Calculated properties

Q: What does DFT-r2SCAN give for Na/In co-substituted wurtzite ZnO with cation-site fractions of 25% Na and 25% In (zero pressure, one Zn<sub>24</sub>Na<sub>12</sub>In<sub>12</sub>O<sub>48</sub> SQS, single-domain state) (remark: not checked against measurements)?
A: The e<sub>31</sub> is -0.37 C/m², the e<sub>15</sub> is -0.78 C/m² and the e31,f piezoelectric coefficient of a substrate-clamped film is -3.21 C/m².

Q: What does DFT-r2SCAN give for polar orthorhombic (Pca21) HfO2 with Eu on 18.8% of the cation sites and compensating vacancies on 4.69% of the O sites (stress-free, one quasi-random Hf26Eu6O61 cell, single domain, axis 1 the long one and 3 along the polarization as counted from fluorite) (remark: not checked against measurements; the polar phase is strongly distorted; a more distorted form of the stress-free polar phase is lower)?
A: The e<sub>31</sub> is 1.90 C/m², the e<sub>32</sub> is 0.39 C/m², the e<sub>15</sub> is 0.56 C/m² and the e<sub>24</sub> is 1.12 C/m².

Q: What does r²SCAN+rVV10 give for polar orthorhombic (Pca21) Hf0.5Zr0.5O2 with Ag on 6.25% of the cation sites and compensating vacancies on 4.69% of the O sites (stress-free, one quasi-random Hf15Zr15Ag2O61 cell, single domain, axis 1 the long one and 3 along the polarization as counted from fluorite) (remark: not checked against measurements)?
A: The e<sub>31</sub> is 0.39 C/m², the e<sub>32</sub> is -1.37 C/m², the e<sub>15</sub> is 0.22 C/m² and the e<sub>24</sub> is 0.85 C/m².

Task: estimate the DFT-HSE06 result for Sc-substituted wurtzite Zn<sub>0.67</sub>Mg<sub>0.33</sub>O (cation-site fraction 12.5%) with compensating cation vacancies (cation-site fraction 6.25%) (zero pressure, one Zn<sub>23</sub>Mg<sub>16</sub>Sc<sub>6</sub>O<sub>48</sub> SQS, single-domain state) (remark: not checked against measurements).
Answer: e<sub>31</sub> -0.41 C/m², e<sub>15</sub> -0.30 C/m² and e31,f piezoelectric coefficient of a substrate-clamped film -1.99 C/m²